DFT results

crystal & space group & theory & result \\
\hline
orthorhombic La$_5$Co$_2$In & Immm & DFT-r2SCAN & Re(ε) at 633 nm -2.9; imaginary part of the dielectric constant at a wavelength of 633 nm 21 \\
hexagonal Ca$_4$Rh$_2$CuZn & P-6m2 & r²SCAN+rVV10 & shortest Rh–Cu distance 2.42 Å; shortest Rh–Zn distance 2.42 Å; shortest Ca–Rh distance 3.01 Å \\
tetragonal HoMn$_2$Ge$_2$ & I4/mmm & DFT-r2SCAN & bulk modulus 87 GPa \\
tetragonal FeRh$_4$ZnGa$_2$ & P4/mmm & DFT-r2SCAN & ε$_2$ at 3 eV excluding the intraband (Drude) term 17; ε$_2$ at 5 eV excluding the intraband (Drude) term 5.5 \\